Computed values

Compound & Space group & System & Theory & Remark & Highest Γ-point phonon frequency [1/cm] \\
\hline
NiAs-type CoSb & P6$_{3}$/mmc & - & LDA & without LO-TO splitting & 289 \\
I$_{4}$Si & I$\bar{4}$2m & - & PET-MAD-S 1.6+D3(BJ) (machine-learned potential) & without LO-TO splitting & 386 \\
Pb5Au2O8 & I4/mmm & on the lattice of Ba5Au2O8 & r²SCAN & without LO-TO splitting & 500 \\
SrCaCl2Br2 & P-1 & - & PBEsol & without LO-TO splitting & 220 \\
TaNbCo2Si2 & P-4m2 & +1.5% biaxial strain in the (001) plane, other dimensions held & PBEsol & without LO-TO splitting & 371 \\
V8Au & I4/mmm & -1% biaxial strain in the (001) plane & r²SCAN & without LO-TO splitting & 346 \\
GeZr$_{2}$ & P4/nmm & - & r²SCAN & without LO-TO splitting & 257 \\
Ta3W2V & P4/mmm & - & PBEsol & without LO-TO splitting & 241 \\
Pb4CdSe5 & I4/m & - & PBEsol & without LO-TO splitting & 142 \\
CaSn2Te3 & P-3m1 & - & r²SCAN & without LO-TO splitting & 185 \\
Mo$_{2}$PtTi$_{3}$ & P4/mmm & 4 GPa & PET-OMat-S (machine-learned potential) & without LO-TO splitting & 284 \\
Mn2FeNi9 & P-3m1 & - & PBEsol & without LO-TO splitting & 301 \\
Au$_{2}$Ga$_{2}$S$_{3}$Se & C2 & same cell size and shape as Ag$_{2}$Ga$_{2}$S$_{3}$Se & HSE06 & without LO-TO splitting & 348 \\
CaO$_{8}$TeZr$_{2}$ & Cmmm & (001)-plane biaxial strain: -3% & HSEsol & without LO-TO splitting & 887 \\
CuLaPd$_{4}$ & Cmmm & - & PBEsol & without LO-TO splitting & 267 \\
Lu2Sn2O7 & C2/m & - & HSE06 & without LO-TO splitting & 911 \\
Al$_{3}$AsGaSb$_{3}$ & Pmm2 & (100)-plane biaxial strain: -0.75% & SevenNet-l3i5 (machine-learned potential) & without LO-TO splitting & 308 \\
In$_{3}$O$_{4}$V & Imm2 & - & HSE06 & without LO-TO splitting & 844 \\
C$_{3}$GePb$_{3}$Sn & Amm2 & - & HISS & without LO-TO splitting & 541 \\
AlLiScZn & F$\bar{4}$3m & - & PET-OMAD-S (machine-learned potential) & without LO-TO splitting & 399 \\
Ge$_{3}$N$_{8}$Si$_{2}$Zr & R$\bar{3}$m & - & PBEsol & without LO-TO splitting & 874 \\
Ga$_{5}$In$_{3}$S$_{3}$Se$_{5}$ & P3m1 & 3 GPa & rVV10 & without LO-TO splitting & 313 \\
F$_{6}$GaNaSr & P312 & - & PET-MAD-S 1.6 (machine-learned potential) & without LO-TO splitting & 531 \\
BaNi$_{2}$P$_{2}$ & I4/mmm & (001)-plane biaxial strain: +2.4% & HSE12 & without LO-TO splitting & 331 \\